DFT results

ZrV2WC2 (Pmma); PBEsol; mean density of states in a window of roughly ±0.4 eV centred on EF: 0.513 states/eV per atom
TiZrTaSe6 (R3), 2D sheet, 1 layer; r²SCAN+D3(BJ); E_vac − EF: 5.14 eV